DFT results

Crystal	Functional	Remark	Density [g/cm³]	Young's modulus [GPa]	Mean coordination of the cations	Mean bond length [Å]	Formation energy [eV/atom]
a-Al0.3Si0.3Y0.26P0.14O1.79	r2SCAN+rVV10	a learned potential made the glass	3.333	87.1	4.79	1.910	-3.19